{"compound": "SnSi2CGe2", "space_group": "P3m1, trigonal", "method": "PBEsol", "min. optical phonon freq. at Γ (imag. as negative) [cm^-1]": 64.24}